Computed values

With r²SCAN, we obtain for interstitial carbon in an a-HfO2 stack contacted on both sides by TiN(001) electrodes, with an O excess of 5.2 nm⁻² (defect density = 8.6×10¹³ cm⁻², located in the electrode's outer plane at interface 1) (remark: one site in one model; includes another atom's leaving its site; includes a wider rearrangement of the stack; not checked against measurements) a formation energy at the electrode's Fermi level (against graphite) of 2.12 eV.